DFT results

- Rb4CdCl6 in R-3c: strained cells' stresses (r²SCAN) longitudinal (P-wave) modulus fed into AMSET 30 GPa
- wurtzite MgTe in P63mc: strained cells' stresses (r²SCAN+rVV10) longitudinal (P-wave) modulus fed into AMSET 56 GPa
- Sc2GeTe4 in C2/m, temperature: 300, carriers: electrons, doping: 19: strained cells' stresses (r²SCAN+rVV10) longitudinal (P-wave) modulus fed into AMSET 76 GPa
- CuAlSeS in Cc, temperature: 600, bands: hse06, carriers: holes, doping: 19: strained cells' stresses (r²SCAN) longitudinal (P-wave) modulus fed into AMSET 127 GPa
- SrW2O6 in C2/m: strained cells' stresses (r²SCAN) longitudinal (P-wave) modulus fed into AMSET 178 GPa
- perovskite LaZrO2N: strained cells' stresses (r²SCAN) longitudinal (P-wave) modulus fed into AMSET 307 GPa
- YCuS2 in Pnma: strained cells' stresses (r²SCAN) longitudinal (P-wave) modulus fed into AMSET 120 GPa
- Li3As in P63/mmc: strained cells' stresses (r²SCAN+rVV10) longitudinal (P-wave) modulus fed into AMSET 82 GPa
- Bi2OSe2 in C2/m: strained cells' stresses (r²SCAN+rVV10) longitudinal (P-wave) modulus fed into AMSET 52 GPa
- MgCdZn2Te4 in I-4, temperature: 900, bands: hse06, carriers: holes, doping: 19: strained cells' stresses (r²SCAN+rVV10) longitudinal (P-wave) modulus fed into AMSET 70 GPa
- LuZnPO in R-3m: strained cells' stresses (r²SCAN) longitudinal (P-wave) modulus fed into AMSET 185 GPa
- Li2WO4 in Fd-3m, temperature: 600, bands: hse06, carriers: electrons, doping: 19: strained cells' stresses (r²SCAN+U) longitudinal (P-wave) modulus fed into AMSET 124 GPa
- Y2SeS2 in Immm: strained cells' stresses (r²SCAN+rVV10) longitudinal (P-wave) modulus fed into AMSET 94 GPa
- (C5H5NBr)(BF4) in C2/c: strained cells' stresses (r²SCAN) longitudinal (P-wave) modulus fed into AMSET 19 GPa
- chalcopyrite AgGaTe2: strained cells' stresses (r²SCAN) longitudinal (P-wave) modulus fed into AMSET 70 GPa
- BaSr3Bi2O in I4mm: strained cells' stresses (r²SCAN+rVV10) longitudinal (P-wave) modulus fed into AMSET 72 GPa